First-principles data

HSE06 predicts that a defect pair of Sc incorporated on the Hf sublattice and Si incorporated on the Hf sublattice in monoclinic HfO₂ (P2₁/c) (charge -2, spin 1/2, about C1 symmetry, nucleus: O with 1 Si at 1.66 Å, 1 Hf at 2.07 Å and 1 Sc at 2.19 Å, 1.66 Å from the atom with the most spin) has an isotropic ¹⁷O hyperfine coupling a of -50.4 MHz, an axial ¹⁷O hyperfine coupling b (A∥ = a + 2b) of -9.36 MHz, a quadrupole coupling eQVzz/h of ¹⁷O of -3.15 MHz, a field-gradient asymmetry η of 0.30, a net spin on the atom (in its Voronoi cell) of 0.055 electrons and a net s spin on the atom (in its PAW sphere) of 0.006 electrons.
HSE06 predicts that a defect pair of Ga incorporated on the Al sublattice and Si incorporated on the Al sublattice in sapphire (Al₂O₃) (charge 0, spin 1/2, about C3 symmetry, nucleus: O with 3 Al at 1.81 to 1.91 Å and 1 Ga at 1.96 Å, 1.96 Å from the atom with the most spin, mean of 3 alike) (remark: this charge is never the stable one) has an isotropic ¹⁷O hyperfine coupling a of -169 MHz, an axial ¹⁷O hyperfine coupling b (A∥ = a + 2b) of -17.4 MHz, a quadrupole coupling eQVzz/h of ¹⁷O of 1.78 MHz, a field-gradient asymmetry η of 0.73, a net spin on the atom (in its Voronoi cell) of 0.112 electrons and a net s spin on the atom (in its PAW sphere) of 0.018 electrons.
PBEsol on HSE06 geometries gives Rh incorporated on the Zr sublattice in monoclinic ZrO₂ (charge 0, spin 1/2, about C1 symmetry, nucleus: O with 1 Rh at 2.07 Å and 3 Zr at 2.17 to 2.29 Å, 2.07 Å from the atom with the most spin) an isotropic ¹⁷O hyperfine coupling a of 0.42 MHz, an axial ¹⁷O hyperfine coupling b (A∥ = a + 2b) of -3.45 MHz, a quadrupole coupling eQVzz/h of ¹⁷O of -4.18 MHz and a net spin on the atom (in its Voronoi cell) of 0.018 electrons.
r2SCAN on HSE06 geometries predicts that a defect pair of N incorporated on the O sublattice and Y incorporated on the Zr sublattice in ordered Hf₀.₅Zr₀.₅O₂ (Pc) (polar orthorhombic phase, Hf and Zr in alternate (001) planes, charge +1, spin 1/2, on the O site with 2 Hf and 1 Zr at a mean 2.11 Å, about C1 symmetry, nucleus: O with 1 N at 1.36 Å, 1 Hf at 2.10 Å and 1 Zr at 2.26 Å, 1.36 Å from the atom with the most spin) (remark: in a test radical the isotropic part was over 25% off the all-electron value) has an isotropic ¹⁷O hyperfine coupling a of -34.6 MHz and an axial ¹⁷O hyperfine coupling b (A∥ = a + 2b) of -38.8 MHz.